formula & space group & case & functional & remark & result \\
\hline
ordered PbS0.8Se0.2 & I4/m & (100)-oriented surface, 9.4-Å-thick slab & HSE06 & - & electron affinity 3.20 eV \\
zinc-blende BeS & F-43m & C substituting for Be, 1 in 27 & WC & doubtful: it includes the strain energy of another functional's geometry & substitution energy E_sub 7.04 eV \\
Sc2PtPd & P4/mmm & neutral V_Pd, 32-atom supercell, referenced to the pure elements & r2SCAN-L & doubtful: it includes the strain energy of another functional's geometry & defect formation energy 1.70 eV \\
Sr4Au2N & I4/mmm & - & SevenNet-0 (machine-learned potential) & - & c44 11.49 GPa; ν (Hill average) 0.307; longitudinal acoustic velocity (polycrystalline average) 2.902 km s⁻¹; transverse sound velocity v_t of the polycrystalline aggregate 1.530 km s⁻¹; Debye temperature Θ_D from the average sound velocity 163.8 K \\
Nb3Co & Pm-3n & Ir substituting for Co, 1 in 8 & r2SCAN+rVV10 & - & electronic density of states near the Fermi level (within about 0.4 eV) 0.907 states/eV per atom \\
MnGa2S2Se2 & P1 & neutral S_i, 35-atom supercell, referenced to the pure elements & r²SCAN & - & defect formation energy 1.56 eV \\
zinc dibromide & - & 2D form & HISS & - & electron affinity 2.88 eV \\
HgP2 & Pna21 & - & HISS & - & calculated lowest direct bandgap 2.416 eV; hole effective mass m_h* harmonically averaged over directions 0.452 m₀ \\